AlIrSc (Pnma) / r²SCAN / field gradient Vzz (Ir): 22.1 ×10²¹ V/m² / field gradient's asymmetry (Ir): 0.28